Computed values

Task: estimate the RPBE result for an isolated N adatom on Co(0001).
Answer: distance to the nearest Co atom (at the easiest hop's saddle) 1.72 Å, height above the clean surface's outermost atom (at the easiest hop's saddle) 1.03 Å, Bader charge (at the easiest hop's saddle) -0.93 e and magnitude of its Hirshfeld spin moment (at the easiest hop's saddle) 0.01 μB